Computed values

Compound  Space group  System  Functional  Remark  Result
In4ZnCdO8  F-43m  at 20 GPa  PBEsol  -  volume 11.9 Å³ per atom
ordered AlP0.75As0.25  Cm  -  PBEsol  -  static permittivity 10.8
InBa2SbO6  P4/mmm  -  PBEsol  -  lowest optical phonon at the zone centre (negative if imaginary) 83.83 cm⁻¹
Pd2Ni2GeSi3  Pm  on the lattice of Pt2Pd2GeSi3  PBEsol  -  calculated band gap 0.00 eV
VHf2S4Se2  -  isolated sheet  PBE  -  lattice constant a 3.575 Å; lattice constant b 18.49 Å; mean distance to the nearest neighbour 2.492 Å; height between the outermost atoms 3.111 Å
SiSn  R-3m  -  PBE  -  density of states within about 0.2 eV of the Fermi level 0.224 states/eV per atom
CdI2-type MgI2  -  +2.4% biaxial strain in the (0001) plane  LDA  doubtful  mean electron mass 0.23 electron masses
CuCo5  P-6m2  +1.5% biaxial strain in the (0001) plane  SevenNet-0 (machine-learned potential)  -  energy relative to the unstrained cell 6.435 meV/atom; mean in-plane stress, positive in tension 6.215 GPa